Simulation summary

With HSE06, we obtain for hexagonal Ni$_{2}$InSn [P-6m2, no. 187] (remark: doubtful) a mixing enthalpy with respect to P63/mmc NiSn and P63/mmc NiIn of -0.242 meV per atom. Calculations on rhombohedral Ni$_{6}$InSn$_{5}$ [R32, no. 155] with BEEF-vdW (remark: doubtful) yield a mixing enthalpy with respect to P63/mmc NiSn and P63/mmc NiIn of -5.046 meV per atom.